According to DFT (r2SCAN), murchisite (Cr₅S₆) has a mean Bader atomic volume of chromium of 10.1 Å³ and a mean Bader atomic volume of sulfur of 22.0 Å³. At the r²SCAN+rVV10 level, AlAsSe₄ (C2/c, no. 15) shows a mean Bader atomic volume of aluminum of 6.2 Å³, a mean Bader atomic volume of arsenic of 17.8 Å³ and a mean Bader atomic volume of selenium of 37.4 Å³. According to r²SCAN+rVV10, C₁₅H₁₀ClNOS₂ (P1̄, no. 2) has a mean Bader atomic volume of carbon of 10.1 Å³, a mean Bader atomic volume of hydrogen of 6.4 Å³, a mean Bader atomic volume of oxygen of 17.6 Å³, a mean Bader atomic volume of nitrogen of 15.4 Å³, a mean Bader atomic volume of sulfur of 25.0 Å³ and a mean Bader atomic volume of chlorine of 30.1 Å³. At the DFT (r2SCAN) level, Ca₂PtZn₅ (Cmcm, no. 63) shows a mean Bader atomic volume of calcium of 13.9 Å³, a mean Bader atomic volume of platinum of 32.5 Å³ and a mean Bader atomic volume of zinc of 18.6 Å³. At the r²SCAN+rVV10 level, defect stannite cadmium indium telluride shows a mean Bader atomic volume of cadmium of 24.5 Å³, a mean Bader atomic volume of indium of 24.5 Å³ and a mean Bader atomic volume of tellurium of 43.1 Å³. According to DFT (r2SCAN), CuZnTi(PO₄)₃ (R3c, no. 161) has a mean Bader atomic volume of copper of 7.5 Å³, a mean Bader atomic volume of zinc of 10.0 Å³, a mean Bader atomic volume of titanium of 6.8 Å³, a mean Bader atomic volume of phosphorus of 2.8 Å³ and a mean Bader atomic volume of oxygen of 14.8 Å³. At the DFT (r2SCAN) level, PtAlTeO₆ (P4₂nm, no. 102) shows a mean Bader atomic volume of platinum of 12.6 Å³, a mean Bader atomic volume of aluminum of 3.4 Å³, a mean Bader atomic volume of tellurium of 10.6 Å³ and a mean Bader atomic volume of oxygen of 11.9 Å³. According to DFT (r2SCAN), Hf8Sb2As (C2/m) has a mean Bader atomic volume of hafnium of 19.7 Å³, a mean Bader atomic volume of antimony of 29.4 Å³ and a mean Bader atomic volume of arsenic of 25.0 Å³. According to DFT (r2SCAN), Fe₃Ni₂N (P4₁32, no. 213) has a mean Bader atomic volume of iron of 9.8 Å³, a mean Bader atomic volume of nickel of 11.7 Å³ and a mean Bader atomic volume of nitrogen of 8.6 Å³. According to DFT (r2SCAN), ScHf₂Sb (Cmcm, no. 63) has a mean Bader atomic volume of scandium of 13.4 Å³, a mean Bader atomic volume of hafnium of 20.4 Å³ and a mean Bader atomic volume of antimony of 37.6 Å³. At the DFT (r2SCAN) level, Ce₂Ni₃OsSi₄ (P4̄m2, no. 115) shows a mean Bader atomic volume of cerium of 18.4 Å³, a mean Bader atomic volume of nickel of 14.1 Å³, a mean Bader atomic volume of osmium of 22.0 Å³ and a mean Bader atomic volume of silicon of 13.8 Å³. According to DFT (r2SCAN), V6Mo5Cr (Cmmm) has a mean Bader atomic volume of vanadium of 10.9 Å³, a mean Bader atomic volume of molybdenum of 17.9 Å³ and a mean Bader atomic volume of chromium of 13.8 Å³. At the DFT (r2SCAN) level, KCo₂Se₃ (P2₁/m, no. 11) shows a mean Bader atomic volume of potassium of 21.5 Å³, a mean Bader atomic volume of cobalt of 11.5 Å³ and a mean Bader atomic volume of selenium of 29.2 Å³. According to DFT (r2SCAN), ScNi₂Zn (I4/mmm, no. 139) has a mean Bader atomic volume of scandium of 9.8 Å³, a mean Bader atomic volume of nickel of 15.1 Å³ and a mean Bader atomic volume of zinc of 13.5 Å³. At the DFT (r2SCAN) level, antifluorite potassium oxide shows a mean Bader atomic volume of potassium of 20.8 Å³ and a mean Bader atomic volume of oxygen of 22.5 Å³. According to DFT (r2SCAN), SmMoO4Cl (C2/m) has a mean Bader atomic volume of samarium of 15.3 Å³, a mean Bader atomic volume of molybdenum of 11.1 Å³, a mean Bader atomic volume of oxygen of 16.6 Å³ and a mean Bader atomic volume of chlorine of 31.7 Å³.